First-principles data

According to LDA, Ca₂TiRuO₆ (space group P4/mmm) has a density of states within about 0.4 eV of the Fermi energy of 0.322 states/eV per atom, a shear modulus (VRH average) of 94.81 GPa, a Young's modulus (Voigt–Reuss–Hill average) of 248.0 GPa, an elastic modulus C11 of 326.5 GPa, an elastic modulus C12 of 185.3 GPa and an elastic modulus C13 of 118.2 GPa.
According to PBE, O substituting for N (site 2 of 3) in Ga2NAs (space group P3m1) (16.7% O) has a density of states within about 0.4 eV of the Fermi energy of 0.139 states/eV per atom.
According to PBEsol, InSnO₃Br (space group Pmmm) has a density of states within about 0.4 eV of the Fermi energy of 0.105 states/eV per atom.
According to r2SCAN, Pd (space group Fm-3m) (remark: doubtful) has a density of states within about 0.4 eV of the Fermi energy of 1.515 states/eV per atom.
According to PBE+D3(BJ), a neutral Pt vacancy in TiPtSe4 (space group P-3m1) (24-atom cell) has a density of states within about 0.4 eV of the Fermi energy of 0.441 states/eV per atom.
According to PBEsol, the neutral Sb vacancy (V_Sb) (10-fold site) in Au₂InSnSb₂ (space group R3m) (24-atom cell) has a density of states within about 0.4 eV of the Fermi energy of 0.432 states/eV per atom.
According to PBE, Nb (space group Im-3m) has a density of states within about 0.4 eV of the Fermi energy of 1.401 states/eV per atom.
According to PBEsol, a neutral As antisite on the Cd site (As_Cd) (4-fold site) in Cd₂AsBr (space group P3m1) (36-atom cell) has a density of states within about 0.4 eV of the Fermi energy of 0.162 states/eV per atom.
According to LDA, a Ga atom occupying a Pt lattice site (Ga_Pt) (next to 6 Cu and 6 Pt) in IrPt₂Cu₃ (space group P3m1) (25% Ga) has a density of states within about 0.4 eV of the Fermi energy of 0.775 states/eV per atom and a highest spin moment of any atom of 0.000 Bohr magnetons.
According to RPBE, FeIrAl₂ (space group Fm3̄m) (remark: doubtful) has a density of states within about 0.4 eV of the Fermi energy of 0.597 states/eV per atom.
According to r2SCAN, a neutral Cr vacancy in TiCrC2 (space group R-3m) (28-atom cell) has a density of states within about 0.4 eV of the Fermi energy of 0.467 states/eV per atom.
At the LDA level, the neutral N vacancy (V_N) in ordered Zr₀.₅Ti₀.₅N (space group R3̄m) (28-atom cell) shows a density of states within about 0.4 eV of the Fermi energy of 0.405 states/eV per atom.
At the PBE level, KNa (space group Pm-3m) shows a density of states within about 0.4 eV of the Fermi energy of 0.606 states/eV per atom, a directionally averaged bare plasma frequency of 3.961 eV, a ρ_0λ averaged over transport directions of 22.89 10⁻¹⁶ Ω m² and a mixing enthalpy (reference states: Na and K, both in space group Im3̄m) of 19.61 meV per atom.
At the vdW-DF-C09 level, a Pd atom occupying a Cu lattice site (Pd_Cu) (5-fold site) in SrCu₂Sb₂ (space group Cmme) (1 in 12) shows a density of states within about 0.4 eV of the Fermi energy of 0.306 states/eV per atom.
At the rVV10 level, a neutral N interstitial in Au (space group Fm-3m) (27-atom cell) (remark: doubtful) shows a density of states within about 0.4 eV of the Fermi energy of 0.325 states/eV per atom.
At the LDA level, Ti₃WAl₈ (space group Amm2) shows a density of states within about 0.4 eV of the Fermi energy of 0.534 states/eV per atom.
At the LDA level, SiC (space group C2) shows a density of states within about 0.4 eV of the Fermi energy of 0.192 states/eV per atom.
At the LDA level, the neutral Te vacancy (V_Te) (site 1 of 2) in Zr₃Se₄Te₂ (space group P3m1) (36-atom cell) (remark: doubtful) shows a density of states within about 0.4 eV of the Fermi energy of 0.338 states/eV per atom.
At the PBE level, the neutral Al vacancy (V_Al) (site 1 of 4) in Al₄N₂SbP (space group Pm) (32-atom cell) shows a density of states within about 0.4 eV of the Fermi energy of 0.159 states/eV per atom.
According to PBE, a neutral Sn antisite on the Te site (Sn_Te) in CdSnSeTe (space group R3m) (28-atom cell) has a density of states within about 0.4 eV of the Fermi energy of 0.247 states/eV per atom.
At the LDA level, Al2PAs (space group P-3m1) shows a density of states within about 0.4 eV of the Fermi energy of 0.204 states/eV per atom.
According to rev-vdW-DF2, the neutral Se vacancy (V_Se) (site 1 of 4) in Bi₃Sb₃Se₄S₂ (space group P3m1) (36-atom cell) (remark: doubtful) has a density of states within about 0.4 eV of the Fermi energy of 0.241 states/eV per atom.
According to PBEsol, a neutral Cu vacancy in CuAl7 (space group C2/m) (32-atom cell) has a density of states within about 0.4 eV of the Fermi energy of 0.380 states/eV per atom.
At the PBE level, TaNbW₂S₂O₆ (space group Cm) shows a density of states within about 0.4 eV of the Fermi energy of 0.390 states/eV per atom.
According to PBEsol, a Zn atom occupying an Au lattice site (Zn_Au) (site 2 of 3) in Au₅CuSn₆ (space group R3̄) (10% Zn) has a density of states within about 0.4 eV of the Fermi energy of 0.354 states/eV per atom.
At the PBEsol level, Mo₂CuAl₅ (space group P4/mmm) shows a density of states within about 0.4 eV of the Fermi energy of 0.180 states/eV per atom.
At the rSCAN level, ordered Sn₀.₂₅Si₀.₂₅Ge₀.₅ (space group Pm) shows a density of states within about 0.4 eV of the Fermi energy of 0.043 states/eV per atom.
According to vdW-DF-C09, an Y atom occupying a Ba lattice site (Y_Ba) in Ba₃N (space group P6₃/mcm) (1 in 18) has a density of states within about 0.4 eV of the Fermi energy of 0.699 states/eV per atom.
At the PBEsol level, Pb substituting for Al in Ti5Al2C3 (space group R-3m) (25% Pb) shows a density of states within about 0.4 eV of the Fermi energy of 0.347 states/eV per atom.
At the PBEsol level, a Si atom occupying a Ge lattice site (Si_Ge) in ordered Sn₀.₅Ge₀.₅ (space group C2/m) (under +4.5% of biaxial strain in the (010) plane, 16.7% Si) shows a density of states within about 0.4 eV of the Fermi energy of 0.429 states/eV per atom.
At the PBEsol level, TiRu₂NbO₈ (space group Cmmm) shows a density of states within about 0.4 eV of the Fermi energy of 0.533 states/eV per atom, a spin polarisation in the vicinity of the Fermi level of -12.67 % and a highest spin moment of any atom of 0.492 Bohr magnetons.
At the WC level, an O atom occupying a N lattice site (O_N) (site 2 of 3) in ordered Hf₀.₂Ti₀.₈N (space group R3̄m) (20% O) shows a density of states within about 0.4 eV of the Fermi energy of 0.425 states/eV per atom.